Calculated properties

* monoclinic HfO₂, complex of Si incorporated on the Hf sublattice and Si incorporated on the Hf sublattice, charge +1, spin 1/2, about C1 symmetry, nucleus: O with 3 Hf at 2.07 to 2.17 Å and 1 O at 2.13 Å, 2.13 Å from the atom with the most spin: r2SCAN on HSE06 geometries ¹⁷O nuclear quadrupole coupling e²Qq/h -5.89 MHz, spin density integrated over the atom's Voronoi cell 0.437 electrons
* alpha-Al₂O₃, Pt incorporated on the Al sublattice, charge 0, spin 1/2, about C1 symmetry, nucleus: O with 3 Al at 1.86 to 2.04 Å and 1 Pt at 2.03 Å, 2.03 Å from the atom with the most spin: r2SCAN on HSE06 geometries ¹⁷O nuclear quadrupole coupling e²Qq/h -4.32 MHz, spin density integrated over the atom's Voronoi cell 0.017 electrons